Simulation summary

Crystal & System & Functional & Remark & Core-level C 1s binding-energy shift (relative to C bonded to 3 H and C in gaseous SiMe3(OEt)) [eV] \\
\hline
(101) surface of α-cristobalite SiO2 with a single-silanol density of 4.9 nm⁻² & C atom (in C4H11OSi; bonded to 3 H and C) of the adsorbed product of the step O-H* + SiMe3(OEt) → O-SiMe2(OEt)* + CH4, areal coverage of 0.61 per square nanometer & HSE06 ΔSCF on r²SCAN+rVV10 geometries & not checked against measurements; the product may have lower forms & 0.22 \\